Task: estimate the GGA-PBEsol result for ZrMoO$_6$ in Pmm2, orthorhombic ((100) plane strained biaxially by -2%).
Answer: cell volume per atom 14.9 Å^3/atom

Q: What does GFN1-xTB (tight binding) give for TaSi5Ge6 in C2?
A: The cell volume per atom is 23.0 Å^3/atom.

Task: estimate the GGA-PBEsol result for KPb2AsF2 in P-6m2 (at 2 GPa).
Answer: cell volume per atom 21.9 Å^3/atom

Task: estimate the GGA-PBEsol result for TaV2W3 in Cmmm.
Answer: cell volume per atom 15.2 Å^3/atom